{"compound": "orthorhombic Cs2CeO3", "space_group": "#36", "method": "G0W0 from r²SCAN, before the exciton", "calculated G0W0 band gap without excitonic effects [eV]": 5.30}
{"compound": "rhombohedral magnesium orthotellurate", "space_group": "#146", "method": "G0W0 from r²SCAN, before the exciton", "calculated G0W0 band gap without excitonic effects [eV]": 6.23}
{"compound": "monoclinic zirconium molybdate", "space_group": "#15", "method": "G0W0 from r²SCAN, before the exciton", "calculated G0W0 band gap without excitonic effects [eV]": 4.88}
{"compound": "ZnBe2Se3", "space_group": "Cc", "method": "G0W0 from r²SCAN, before the exciton", "calculated G0W0 band gap without excitonic effects [eV]": 4.16}
{"compound": "tetragonal SrTe3O8", "space_group": "#84", "method": "G0W0 from r²SCAN, before the exciton", "calculated G0W0 band gap without excitonic effects [eV]": 4.35}
{"compound": "rock-salt magnesium selenide", "method": "G0W0 from r²SCAN, before the exciton", "calculated G0W0 band gap without excitonic effects [eV]": 3.54}
{"compound": "monoclinic palladium diselenide", "method": "G0W0 from r²SCAN, before the exciton", "calculated G0W0 band gap without excitonic effects [eV]": 0.34}
{"compound": "rhombohedral AlSbO3", "space_group": "#160", "method": "G0W0 from r²SCAN, before the exciton", "calculated G0W0 band gap without excitonic effects [eV]": 4.88}
{"compound": "trigonal potassium sulfite", "space_group": "#164", "method": "G0W0 from r²SCAN, before the exciton", "calculated G0W0 band gap without excitonic effects [eV]": 8.31}
{"compound": "monoclinic NaVO2F2", "space_group": "#4", "method": "G0W0 from r²SCAN, before the exciton", "calculated G0W0 band gap without excitonic effects [eV]": 4.50}
{"compound": "tetragonal BaLa2MgO5", "space_group": "#140", "method": "G0W0 from r²SCAN, before the exciton", "calculated G0W0 band gap without excitonic effects [eV]": 5.82}
{"compound": "CdBeO2", "space_group": "I-42d", "method": "G0W0 from r²SCAN, before the exciton", "calculated G0W0 band gap without excitonic effects [eV]": 3.43}